Calculations on Sc2MnS4Cl2 (I4/mmm) (+1.5% shear strain between [110] and [001]) with PW91 yield a magnetic moment of 0.33 Bohr magnetons per atom.

Calculations on rhombohedral manganese phosphorus triselenide (MnPSe3) (R-3, No. 148) (sheared by +4.5% between the [11-20] and [1-100] axes) with rev-vdW-DF2 yield a magnetic moment of 0.00 Bohr magnetons per atom.